Simulation summary

LaTiSbO₆ in P312 by DFT-r2SCAN => ∂Eg/∂p 19.1 meV/GPa, calculated band-gap deformation potential dE_g/d ln V -2.67 eV, calculated direct-gap volume deformation potential aV -1.65 eV, B 140 GPa
Sr₃Ga₂O₆ in I4/mmm by DFT-r2SCAN => ∂Eg/∂p 37.9 meV/GPa, calculated band-gap deformation potential dE_g/d ln V -4.76 eV, calculated direct-gap volume deformation potential aV -5.03 eV, B 126 GPa